Computed values

HSE predicts that Mg3MnN2O (space group P4/mmm, tetragonal) has a DOS near EF (about ±0.2 eV) of 0.188 states/eV per atom, a near-EF spin polarization of 50.47 % and a maximum local spin moment of 3.637 μB.
OFR2 gives Zr2Ta3Cr (space group R-3m) a DOS near EF (about ±0.2 eV) of 1.495 states/eV per atom.
PET-OMat-S (machine-learned potential) predicts that CoPtAl2 (space group P2_1, monoclinic) ([100] axis strained uniaxially by +1.5%) has a strain energy per atom of 1.763 meV atom⁻¹ and an applied uniaxial stress (σ > 0 for tension) of 2.748 GPa.
r²SCAN gives Hf9Ni11 (space group I4/m, tetragonal) (under 6 GPa) a DOS near EF (about ±0.4 eV) of 0.599 states/eV per atom.
PET-MAD-S 1.6 (machine-learned potential) predicts that Cd8SeS3Te4 (space group Pm, monoclinic) (under 3 GPa) has a V/N of 28.7 Å³/atom.
r²SCAN gives Hf2Ni2AlAs (space group I-42d, tetragonal) a calculated direct gap Eg,dir of 0.692 eV.
r²SCAN predicts that GaAl3P3As (space group Pm, monoclinic) has a CBM effective mass of 0.35 m0.
HSE06+D3 predicts that CTe2 (space group Pbcn, orthorhombic) ((001) biaxial strain, ε = -1.2%) has a V/N of 38.1 Å³/atom.
HISS gives ScCu2O4 (space group I4_1/a, tetragonal) a magnetization M of 0.14 μB/atom.
r²SCAN predicts that Mg3Sn2ZnO6 (space group P4mm, tetragonal) (under 3 GPa) has a mh* (harmonic average over directions) of 1.833 m0.
r²SCAN predicts that CrNi2S4 (space group P-1, triclinic) (at the lattice parameters of CrV2S4) has a magnetization M of 0.29 μB/atom.
GGA-PBEsol gives MnFe6Al5 (space group Cmmm, orthorhombic) a R(589 nm) of 59.60 %, an index of refraction n for 589 nm light of 3.188, a k at 589 nm of 3.745, an index of refraction n for 193 nm light of 1.932 and a k at 193 nm of 1.907.